Simulation summary

| formula | symmetry | system | method | calculated smallest direct gap [eV] |
|---|---|---|---|---|
| Si3Ge2Sn | #119 | +2.4% [001] uniaxial strain, lateral dimensions fixed | HSE | 0.863 |